Computed values

1. Ga₃La (#12): DFT-r2SCAN nearest neighbours (Ga–Ga) 2.48 Å, nearest neighbours (La–Ga) 3.13 Å
2. YVO3 (P63cm): r²SCAN+U mean electron effective mass 2.50 electron masses
3. Sn₃GaBa₄ (#25): DFT-r2SCAN elastic constant (C11) 57.3 GPa, elastic constant (C12) 18.7 GPa, elastic constant (C13) 13.3 GPa, elastic constant (C22) 56.5 GPa, elastic constant (C23) 18.2 GPa, elastic constant (C33) 50.5 GPa
4. W₂Sc₅C₇ (#65): DFT-r2SCAN (remark: metallic, and in good metals electrons carry most of the heat) bulk over shear modulus 1.66, longitudinal sound speed 7.20 km/s, transverse sound speed 4.16 km/s, mean sound speed 4.62 km/s, Debye temperature 592 K, minimum lattice thermal conductivity 1.6 W/(m K)